Calculated properties

- Ga2AlTe3 (space group C2/m): r2SCAN+rVV10 volume per atom 30.9 Å³ per atom
- Ag4In3Sn2 (space group P63/mmc): DFT (r2SCAN) volume per atom 23.4 Å³ per atom